First-principles data

## O as an interstitial at the interface of CoSi2(001) on Si(001), sevenfold, 1.69×10¹⁴ per cm²
HSE results
remark: another sort of site lies lower; a lone dopant may differ; an idealized interface; the same calculation in r2SCAN failed its lab check
Schottky barrier height change for electrons relative to the clean interface: 0.04 eV

## Zn in place of Ga at the interface of ZrB2(0001) on GaN(0001), 2.85×10¹⁴ per cm²
r²SCAN results
remark: a lone dopant may differ; an idealized interface; this method failed its lab check on Si and Ge
Schottky barrier height change for electrons relative to the clean interface: 0.03 eV

## substitutional Co on the Ti site at the C54-TiSi₂(311)/Si(111) interface, sheet concentration of 1.3×10¹⁴ atoms/cm²
r²SCAN results
remark: another sort of site lies lower; an idealized interface; this method failed its lab check
Schottky barrier height change for electrons relative to the clean interface: 0.05 eV

## Be dopant on the interfacial In site of the TiN(001)/InP(001) contact, sheet concentration of 0.72×10¹⁴ atoms/cm²
r²SCAN results
remark: the Fermi level reaches a band edge; an idealized interface; this method failed its lab check on Si and Ge
Schottky barrier height change for electrons relative to the clean interface: 0.68 eV

## Sn in place of Ga at the interface of Pt(110) on β-Ga2O3(100), 0.94×10¹⁴ per cm²
r²SCAN results
remark: an idealized interface; this method failed its lab check on Si and Ge
Schottky barrier height change for electrons relative to the clean interface: -0.09 eV

## C49-TiSi₂(021)/Si(110) interface with Y substituted for Ti, sheet concentration of 1.19×10¹⁴ atoms/cm²
HSE results
remark: an idealized interface; the same calculation in r2SCAN failed its lab check
Schottky barrier height change for electrons relative to the clean interface: -0.03 eV

## interfacial arsenic impurity on silicon lattice sites, CoSi₂(001) on Si(001), sevenfold interface, sheet concentration of 0.84×10¹⁴ atoms/cm²
r²SCAN results
remark: an idealized interface; this method failed its lab check
Schottky barrier height change for electrons relative to the clean interface: -0.22 eV

## B_Si at the C54-TiSi₂(311)/Si(111) interface, sheet concentration of 1.3×10¹⁴ atoms/cm²
HSE results
remark: another sort of site lies lower; a nearly equal site gives another shift; a lone dopant may differ; an idealized interface; the same calculation in r2SCAN failed its lab check
Schottky barrier height change for electrons relative to the clean interface: 0.14 eV

## interstitial H at the WSi₂(110)/Si(111) interface, sheet concentration of 0.49×10¹⁴ atoms/cm²
r²SCAN results
remark: another sort of site lies lower; a nearly equal site gives another shift; an idealized interface; this method failed its lab check
Schottky barrier height change for electrons relative to the clean interface: -0.07 eV

## (0001)-oriented Y₃Si₅ contact on (111)-oriented silicon, with indium substituted for silicon at the interface, sheet concentration of 1.3×10¹⁴ atoms/cm²
r²SCAN results
remark: a nearly equal site gives another shift; an idealized interface; this method failed its lab check
Schottky barrier height change for electrons relative to the clean interface: 0.20 eV

## interstitial O at the WSi₂(110)/Si(111) interface, sheet concentration of 1.95×10¹⁴ atoms/cm²
r²SCAN results
remark: another sort of site lies lower; an idealized interface; this method failed its lab check
Schottky barrier height change for electrons relative to the clean interface: -0.23 eV

## interstitial F at the Er₃Si₅(112̄1)/Si(001) interface, sheet concentration of 1.69×10¹⁴ atoms/cm²
HSE results
remark: a coarse k-mesh; a lone dopant may differ; an idealized interface; the same calculation in r2SCAN failed its lab check
Schottky barrier height change for electrons relative to the clean interface: 0.02 eV

## Ge substituting for Ga at the Pt(001)/GaAs(001) interface, sheet concentration of 1.56×10¹⁴ atoms/cm²
HSE results
remark: a coarse k-mesh; an idealized interface; the same calculation in r2SCAN failed its lab check on Si and Ge
Schottky barrier height change for electrons relative to the clean interface: 0.02 eV

## C in place of As at the interface of Pd(001) on GaAs(001), 1.56×10¹⁴ per cm²
HSE results
remark: a coarse k-mesh; an idealized interface; the same calculation in r2SCAN failed its lab check on Si and Ge
Schottky barrier height change for electrons relative to the clean interface: 0.19 eV

## boron substituting for silicon at the Al(001)/Si(001) interface, sheet concentration of 0.42×10¹⁴ atoms/cm²
r²SCAN results
remark: an idealized interface; this method failed its lab check
Schottky barrier height change for electrons relative to the clean interface: 0.02 eV

## S dopant on the interfacial P site of the TiN(001)/InP(001) contact, sheet concentration of 0.72×10¹⁴ atoms/cm²
r²SCAN results
remark: the Fermi level reaches a band edge; an idealized interface; this method failed its lab check on Si and Ge
Schottky barrier height change for electrons relative to the clean interface: 0.14 eV

## (0001)-oriented Y₃Ge₅ contact on (111)-oriented germanium, with antimony substituted for germanium at the interface, sheet concentration of 1.2×10¹⁴ atoms/cm²
HSE results
remark: a coarse k-mesh; an idealized interface; the same calculation in r2SCAN failed its lab check
Schottky barrier height change for electrons relative to the clean interface: -0.01 eV

## (212)-oriented NiSi contact on (001)-oriented silicon, with sulfur substituted for silicon at the interface, sheet concentration of 0.56×10¹⁴ atoms/cm²
r²SCAN results
remark: an idealized interface; this method failed its lab check
Schottky barrier height change for electrons relative to the clean interface: -0.09 eV

## Mg dopant on the interfacial Ga site of the NiAl(001)/GaAs(001) contact, sheet concentration of 1.56×10¹⁴ atoms/cm²
HSE results
remark: a coarse k-mesh; a lone dopant may differ; an idealized interface; the same calculation in r2SCAN failed its lab check on Si and Ge
Schottky barrier height change for electrons relative to the clean interface: 0.09 eV

## (010)-oriented TiSi contact on (110)-oriented silicon, with selenium substituted for silicon at the interface, sheet concentration of 1.59×10¹⁴ atoms/cm²
HSE results
remark: an idealized interface; the same calculation in r2SCAN failed its lab check
Schottky barrier height change for electrons relative to the clean interface: -0.09 eV

## substitutional Al on the Si site at the Ti₃SiC₂(0001)/4H-SiC(0001) interface, sheet concentration of 3.05×10¹⁴ atoms/cm²
r²SCAN results
remark: a lone dopant may differ; an idealized interface; this method failed its lab check on Si and Ge
Schottky barrier height change for electrons relative to the clean interface: 1.06 eV

## Cl as an interstitial at the interface of MoSi2(001) on Si(110), 1.59×10¹⁴ per cm²
r²SCAN results
remark: another sort of site lies lower; a lone dopant may differ; an idealized interface; this method failed its lab check
Schottky barrier height change for electrons relative to the clean interface: -0.21 eV

## Sb in place of Ge at the interface of NiGe(001) on Ge(001), 1.03×10¹⁴ per cm²
HSE results
remark: the Fermi level reaches a band edge; a coarse k-mesh; an idealized interface; the same calculation in r2SCAN failed its lab check
Schottky barrier height change for electrons relative to the clean interface: -0.02 eV

## Be substituting for Ga at the Au(001)/GaAs(001) interface, sheet concentration of 1.56×10¹⁴ atoms/cm²
HSE results
remark: a nearly equal site gives another shift; a coarse k-mesh; an idealized interface; the same calculation in r2SCAN failed its lab check on Si and Ge
Schottky barrier height change for electrons relative to the clean interface: 0.35 eV